Calculated properties

B2 YMg (space group Pm-3m)
functional: r2SCAN meta-GGA
elastic shear modulus: 25.6 GPa
elastic modulus: 64.3 GPa
Poisson ratio (ν): 0.26
D_calc: 3.39 g/cm3
bulk modulus under hydrostatic loading: 44.2 GPa
universal anisotropic index: 2.6
experiment: shear modulus 26.8 GPa (Voigt average from measured stiffnesses), bulk modulus 42 GPa (Voigt average from measured stiffnesses)